rhombohedral GeSb3Se6 [R3], 121Sb Mössbauer resonance
functional: r2SCAN+rVV10
mean isomer shift against InSb: -4.71 mm/s

monoclinic AuRhSb4 [P21/c], 121Sb Mössbauer resonance
functional: r²SCAN
mean isomer shift against InSb: -0.88 mm/s